DFT results

TaNbO5 (space group P2/m, #10), (001) biaxial strain, ε = -2.4% by GLLB-SC (remark: doubtful) → harmonic average of the effective mass of holes over crystal directions 4.915 m_e
YAlO3 (space group R32, #155) by PBE → calculated Eg^dir 4.386 eV
ordered Ta0.5Nb0.5Ni3 (space group Pmm2, #25), (100) biaxial strain, ε = +1.5% by rSCAN → electronic density of states near the Fermi level (within about 0.2 eV) 0.608 states/eV per atom, energy relative to the unstrained structure 7.011 meV/atom, ⟨σ∥⟩ (tension positive) 6.005 GPa
Ruddlesden–Popper Sr3V2O7, -1% strain applied along the [001] axis by PBEsol → electronic density of states near the Fermi level (within about 0.4 eV) 0.304 states/eV per atom, energy relative to the unstrained structure 1.100 meV/atom, uniaxial tensile stress (negative in compression) -2.412 GPa